Computed values

[RPBE on rescaled r2SCAN geometries] CuAl₂ (copper dialuminide) (space group I4/mcm, #140), one Ar atom captured by the Cu monovacancy (remark: not checked against measurements; the small cell strains the interstitial, raising its energy): common logarithm of the vacancy content per matrix atom that puts half of the Ar in Ar–vacancy complexes at 100 °C = -22.7, common logarithm of the vacancy content per matrix atom that puts half of the Ar in Ar–vacancy complexes at 400 °C = -13.1, common logarithm of the vacancy content per matrix atom that puts half of the Ar in Ar–vacancy complexes at 800 °C = -8.7
[PBE0-D3(BJ)/SMD//B3LYP-D4 with 12 explicit outer waters] conversion of aqueous [Fe(H₂O)₆]²⁺ to [Fe(C₆H₄N₃)(H₂O)₅]⁺ by uptake of C₆H₄N₃⁻ and loss of H₂O, ligand, in any protonation state: benzotriazole (remark: the same calculation in ωB97M-V/SMD missed its lab check; the method's mean absolute error on like measurements is 2.2 log units): base-10 logarithm of the binding constant K at 25 °C = 4.8
[r2SCAN+rVV10//rev-vdW-DF2] the reaction MoOCl4* + AlH3* → AlH3Cl* + MoOCl3* on Mo(110) (remark: the same calculation in rev-vdW-DF2 missed its lab check; the barrier may be far too high, as the path may not begin at the reactant's lowest pose; only an estimate, as no saddle converged): E_act vs. separately adsorbed reactants = 0.75 eV
[r2SCAN ΔSCF on r2SCAN+rVV10 geometries] clean (0001) face of Al₂O₃ in the alpha phase, surface Al atom (bonded to 3 O, and to P of the adsorbate; 0.3 Å above the adsorbate-free surface's top heavy atom) beside intact adsorbed PH3, adsorbed at an areal density of 0.73/nm² (remark: its lab check passed, but had no case like this): Al 2p3/2 binding energy shift relative to the substrate peak = -0.24 eV, Al 2p3/2 core-level shift excluding final-state screening, relative to the same line of the substrate = -0.49 eV, Al 2p3/2 XPS shift due to final-state effects, measured from the substrate's own peak = 0.25 eV